First-principles data

Compound	System	Theory	Remark	Result
otherwise H-covered Si(001)-2×1 with rebonded SB steps	reaction SiH3CH3(g) → SiH3* + CH3* (dissociative adsorption) at two neighbouring rebonded atoms at a step's foot (bare Si and bare Si), 4.73 nm² cell	transition-state theory on r2SCAN+rVV10	this method missed its lab check on barriers	log10(k/s⁻¹) from the adsorbed state at 800 °C 6.3
α-cristobalite SiO2(101) with 4.9 single silanols per nm²	reaction O-Sn(NMe2)3* + NH3 → O-Sn(NH2)(NMe2)2* + HNMe2 (co-reactant's ligand exchange; following O-H* + Sn(NMe2)4 → O-Sn(NMe2)3* + HNMe2; the grafted Sn is bonded to one O of the surface), 1.63 nm² cell	transition-state theory on ωB97M-V//r2SCAN+rVV10 with a CCSD(T) cluster correction	r2SCAN+rVV10 missed its lab check on barriers; the products lie above the transition state	log10(k/s⁻¹) from the adsorbed state at 300 °C 7.5; log10(k/s⁻¹) from the adsorbed state at 400 °C 8.1
2×1-reconstructed Si(001) with all other surface sites terminated by H	reaction F* + H* → HF(g) (recombinative desorption) at the two atoms of one dimer (Si-F and Ge-H), lateral cell size 2.36 nm²	transition-state theory on HSE06-D3(BJ)//r2SCAN+rVV10 with a ωB97M-V cluster correction	r2SCAN+rVV10 missed its lab check on barriers; the products lie above the transition state	base-10 logarithm of the rate constant in s⁻¹ for crossing the activation barrier at 400 °C -6.4; base-10 logarithm of the rate constant in s⁻¹ for crossing the activation barrier at 600 °C -1.9; base-10 logarithm of the rate constant in s⁻¹ for crossing the activation barrier at 800 °C 1.0; base-10 logarithm of the rate constant in s⁻¹ for crossing the activation barrier at 1000 °C 2.9